DFT results

In2BF5 (Pnnm, No. 58) by an independent-particle absorption spectrum (r2SCAN, shifted to HSE06's gap) => optical birefringence at 589 nm 0.131, real part of the complex refractive index at 589 nm 1.90, computed offset of the absorption edge above Eg 0.11 eV
RhCu2RbBr6 (P-31m, No. 162) by r2SCAN, of the electrons alone => birefringence Δn 1.349, optical refractive index 2.679